Simulation summary

r²SCAN gives the (010) surface of PtNiGeSi (space group P21/m) (thickness t = 7.1 Å) an electron work function of 4.82 eV. PBE+D3(BJ) gives the (010) surface of Cu2Al3 (space group C2/m) (thickness t = 4.4 Å) an electron work function of 4.12 eV. GGA-PBE predicts that the (10-10) surface of Zr2CN (space group P-3m1) (5.6 Å film) has an electron work function of 3.08 eV. GGA-PBEsol gives a (001) film of TaNiB2 (about 8 Å thick, with Pt for the outermost Ni) an electron work function of 5.31 eV. In the lab, ZrN (Fm-3m) shows a work function of 3.9 eV. GGA-PBE predicts that the (001) surface of rock-salt ZrN (space group Fm-3m) (13.7 Å film) has an electron work function of 2.31 eV. rev-vdW-DF2 predicts that a 2D sheet of MoReS4 (space group Pm) (2 ML) (remark: doubtful: the result may have an error that comes from the set-up or the analysis) has an electron work function of 4.69 eV. DFT-LDA gives the (11-20) surface of InAlN2 (space group R-3m) (thickness t = 6.2 Å) an electron work function of 4.95 eV. GGA-PBEsol predicts that the (0001) surface of hexagonal diamond Sn (space group P63/mmc) (hydrogen-terminated film, 11.4 Å thick) has an electron work function of 4.45 eV. GGA-PBEsol predicts that the (110) surface of IrNiGeSi (space group Pmm2) (thickness t = 4.5 Å) has an electron work function of 5.01 eV. DFT-LDA predicts that a (001)-oriented film of MoPt (thickness ≈ 10 Å, indexed as {10-10} in the underlying hexagonal cell, Ir substituted for the outermost Pt) has an electron work function of 5.37 eV. GGA-PBE predicts that P substituting for Se (next to 3 Sb) in a sheet of Bi2Sb4Se6Te3 (1 in 12) has an electron work function of 5.53 eV. GGA-PBE gives the (11-20) surface of anti-CdI2-type Ti2O (thickness t = 4.4 Å) an electron work function of 3.23 eV.